{"compound": "Ba2AlTe4", "space_group": "P21/m", "system": "Br substituting for Te (site 1 of 3), 1 in 16", "method": "optPBE-vdW", "remark": "doubtful: it includes the strain energy of another functional's geometry", "ΔE_sub [eV]": -1.1}